| Formula | Symmetry | Case | Functional | Remark | Surface energy [J/m²] |
|---|---|---|---|---|---|
| alpha′-gallium(III) sulfide(010) surface | Cc | slab thickness = 13.1 Å | DFT-PBEsol | doubtful: it includes the strain energy of another functional's geometry | 0.50 |
| monoclinic Si2TiZr(010) surface | P21/m | slab thickness = 3.7 Å | DFT (r2SCAN) | doubtful: it includes the strain energy of another functional's geometry | 1.91 |
| orthorhombic CdO2Zn(010) surface | Pmc21 | slab thickness = 18.0 Å | revPBE | doubtful: it includes the strain energy of another functional's geometry | 0.69 |
| Ru (ruthenium) | - | (0001) facet, slab thickness = 8.5 Å | DFT-PBE | - | 2.63 |